Co2Al5 (R-3m), spins alternating (11-20) planes
functional: PBEsol
D(E) averaged from about 0.4 eV below to about 0.4 eV above EF: 0.685 states/eV per atom
max. atomic spin moment ms: 0.000 Bohr magnetons
energy relative to the ferromagnetically initialized state: 17.02 meV per Co atom